Task: estimate the r2SCAN+rVV10 result for polar orthorhombic (Pca21) Hf0.5Zr0.5O2 with Ti on 6.25% of the cation sites ((111) film at -1% biaxial strain, one quasi-random Hf15Zr15Ti2O64 cell, uniform polarization reversal with the polar and spacer layers swapping roles).
Answer: mean travel of the anions relative to the cations 0.586 Å and effective charge of an anion over its travel -1.97 e

Q: What does r2SCAN+rVV10 give for polar orthorhombic (Pca21) Hf0.5Zr0.5O2 with Gd on 6.25% of the cation sites and compensating vacancies on 1.56% of the O sites (+1% biaxially strained (111) film, disorder represented by a single Hf15Zr15Gd2O63 SQS, concerted polarization flip along the tetragonal pathway) (remark: the tetragonal structure is distorted)?
A: The mean travel of the anions relative to the cations is 0.518 Å and the effective charge of an anion over its travel is -1.95 e.

Q: What does r2SCAN+rVV10 give for polar orthorhombic (Pca21) HfO2 with Si on 6.25% of the cation sites ((001) epitaxial film, biaxial strain of +1%, alloy modelled by one Hf30Si2O64 SQS, spatially uniform switching by oxygen transit through the metal planes, via Pbcm) (remark: the polar phase is strongly distorted)?
A: The mean travel of the anions relative to the cations is 0.855 Å and the effective charge of an anion over its travel is -2.06 e.

Task: estimate the r2SCAN+rVV10 result for polar orthorhombic (Pca21) HfO2 with Mg on 3.12% of the cation sites and compensating vacancies on 1.56% of the O sites ((111) film at 0% biaxial strain, one quasi-random Hf31MgO63 cell, uniform polarization reversal with oxygen crossing the cation planes, through Pbcm).
Answer: mean travel of the anions relative to the cations 0.696 Å and effective charge of an anion over its travel -2.02 e

Q: What does r2SCAN+rVV10 give for polar orthorhombic (Pca21) HfO2 with Gd on 3.12% of the cation sites and F on 1.56% of the anion sites (all stresses relaxed to zero, one SQS model Hf31GdO63F, homogeneous (not domain-wall) switching with polar and spacer layers swapped)?
A: The mean travel of the anions relative to the cations is 0.569 Å and the effective charge of an anion over its travel is -1.93 e.

Q: What does r2SCAN+rVV10 give for wurtzite AlN with Nd on 16.7% of the cation sites (stress-free, one quasi-random Al40Nd8N48 cell, uniform polarization reversal through the layered hexagonal structure)?
A: The mean travel of the anions relative to the cations is 1.200 Å and the effective charge of an anion over its travel is -2.97 e.

Task: estimate the r2SCAN+rVV10 result for wurtzite-type GaN with neodymium substituted on 8.33% of the cation sites (no applied stress, one quasirandom Ga44Nd4N48 supercell, single-domain homogeneous reversal by way of the h-BN-type structure).
Answer: mean travel of the anions relative to the cations 1.267 Å and effective charge of an anion over its travel -2.98 e

Q: What does r2SCAN+rVV10 give for polar orthorhombic (Pca21) HfO2 with Al on 6.25% of the cation sites and compensating vacancies on 1.56% of the O sites ((111) film at +2% biaxial strain, one quasi-random Hf30Al2O63 cell, uniform polarization reversal with the polar and spacer layers swapping roles)?
A: The mean travel of the anions relative to the cations is 0.408 Å and the effective charge of an anion over its travel is -1.92 e.

Q: What does r2SCAN+rVV10 give for wurtzite-type AlN with dysprosium substituted on 33.3% of the cation sites (no applied stress, one quasirandom Al32Dy16N48 supercell, single-domain homogeneous reversal by way of the h-BN-type structure)?
A: The mean travel of the anions relative to the cations is 1.129 Å and the effective charge of an anion over its travel is -2.99 e.

Task: estimate the r2SCAN+rVV10 result for polar orthorhombic (Pca21) HfO2 (-1% biaxially strained (111) film, homogeneous polarization reversal along the T-phase path).
Answer: mean travel of the anions relative to the cations 0.586 Å and effective charge of an anion over its travel -1.95 e

Q: What does r2SCAN+rVV10 give for polar orthorhombic (Pca21) ZrO2 with Gd on 6.25% of the cation sites and compensating vacancies on 1.56% of the O sites (zero external stress, single Zr30Gd2O63 SQS cell, concerted ferroelectric switching via tetragonal geometry)?
A: The mean travel of the anions relative to the cations is 0.522 Å and the effective charge of an anion over its travel is -1.99 e.

Q: What does r2SCAN+rVV10 give for polar orthorhombic (Pca21) ZrO2 with La on 3.12% of the cation sites and F on 1.56% of the anion sites (zero stress, single Zr31LaO63F SQS, homogeneous polarization switching via Pbcm, O ions crossing the cation planes)?
A: The mean travel of the anions relative to the cations is 0.709 Å and the effective charge of an anion over its travel is -1.99 e.

Task: estimate the r2SCAN+rVV10 result for wurtzite-type AlN with magnesium substituted on 4.17% and tantalum on 2.08% of the cation sites (no applied stress, one quasirandom Al45Mg2TaN48 supercell, single-domain homogeneous reversal by way of the h-BN-type structure).
Answer: mean travel of the anions relative to the cations 1.170 Å and effective charge of an anion over its travel -2.97 e

Task: estimate the r2SCAN+rVV10 result for polar orthorhombic (Pca21) Hf0.5Zr0.5O2 with Dy on 6.25% of the cation sites and compensating vacancies on 1.56% of the O sites (zero stress, single Hf15Zr15Dy2O63 SQS, homogeneous polarization switching via Pbcm, O ions crossing the cation planes).
Answer: mean travel of the anions relative to the cations 0.703 Å and effective charge of an anion over its travel -2.02 e

Q: What does r2SCAN+rVV10 give for polar orthorhombic (Pca21) ZrO2 with Yb on 6.25% of the cation sites and compensating vacancies on 1.56% of the O sites (zero external stress, single Zr30Yb2O63 SQS cell, concerted ferroelectric switching via tetragonal geometry)?
A: The mean travel of the anions relative to the cations is 0.534 Å and the effective charge of an anion over its travel is -1.97 e.

Q: What does r2SCAN+rVV10 give for Be/O co-substituted wurtzite Al0.67Sc0.33N (2.08% of cation sites Be, 2.08% of anion sites O) (no applied stress, one quasirandom Al31Sc16BeN47O supercell, single-domain homogeneous reversal by way of the h-BN-type structure)?
A: The mean travel of the anions relative to the cations is 1.055 Å and the effective charge of an anion over its travel is -2.98 e.

Task: estimate the r2SCAN+rVV10 result for polar orthorhombic (Pca21) Hf0.5Zr0.5O2 ((111) epitaxial film, biaxial strain of -2%, alloy modelled by one Hf16Zr16O64 SQS, spatially uniform switching where the spacer layers turn polar and the polar layers turn into spacers).
Answer: mean travel of the anions relative to the cations 0.598 Å and effective charge of an anion over its travel -1.97 e

Q: What does r2SCAN+rVV10 give for polar orthorhombic (Pca21) Hf0.5Zr0.5O2 with B on 6.25% of the cation sites and compensating vacancies on 1.56% of the O sites (zero stress, single Hf15Zr15B2O63 SQS, homogeneous polarization switching via Pbcm, O ions crossing the cation planes)?
A: The mean travel of the anions relative to the cations is 0.788 Å and the effective charge of an anion over its travel is -2.02 e.

Q: What does r2SCAN+rVV10 give for polar orthorhombic (Pca21) Hf0.5Zr0.5O2 with Ce on 6.25% of the cation sites (+3% biaxially strained (111) film, disorder represented by a single Hf15Zr15Ce2O64 SQS, concerted polarization flip along the tetragonal pathway) (remark: the tetragonal structure is no minimum here, so the path may pass by others)?
A: The mean travel of the anions relative to the cations is 0.463 Å and the effective charge of an anion over its travel is -1.92 e.

Task: estimate the r2SCAN+rVV10 result for polar orthorhombic (Pca21) ZrO2 with Mg on 3.12% of the cation sites and compensating vacancies on 1.56% of the O sites ((001) epitaxial film, biaxial strain of 0%, alloy modelled by one Zr31MgO63 SQS, spatially uniform switching where the spacer layers turn polar and the polar layers turn into spacers).
Answer: mean travel of the anions relative to the cations 0.542 Å and effective charge of an anion over its travel -1.97 e

Q: What does r2SCAN+rVV10 give for polar orthorhombic (Pca21) HfO2 with Ba on 3.12% of the cation sites and compensating vacancies on 1.56% of the O sites ((001) epitaxial film, biaxial strain of +2%, alloy modelled by one Hf31BaO63 SQS, spatially uniform switching by oxygen transit through the metal planes, via Pbcm)?
A: The mean travel of the anions relative to the cations is 0.709 Å and the effective charge of an anion over its travel is -2.11 e.

Q: What does r2SCAN+rVV10 give for polar orthorhombic (Pca21) ZrO2 with Gd on 6.25% of the cation sites and F on 3.12% of the anion sites (stress-free, one quasi-random Zr30Gd2O62F2 cell, uniform polarization reversal with the polar and spacer layers swapping roles)?
A: The mean travel of the anions relative to the cations is 0.553 Å and the effective charge of an anion over its travel is -1.93 e.

Q: What does r2SCAN+rVV10 give for ZrO2 in the polar orthorhombic (Pca2₁) phase with anion-site N (3.12%) and compensating vacancies on 1.56% of the O sites (unclamped Zr32O61N2 supercell, homogeneous polarization inversion via centrosymmetric Pbcm, O shifting across the cation planes)?
A: The mean travel of the anions relative to the cations is 0.714 Å and the effective charge of an anion over its travel is -2.01 e.

Q: What does r2SCAN+rVV10 give for polar orthorhombic (Pca21) Hf0.5Zr0.5O2 with In on 12.5% of the cation sites and compensating vacancies on 3.12% of the O sites (all stresses relaxed to zero, one SQS model Hf14Zr14In4O62, homogeneous (not domain-wall) switching with polar and spacer layers swapped)?
A: The mean travel of the anions relative to the cations is 0.469 Å and the effective charge of an anion over its travel is -1.96 e.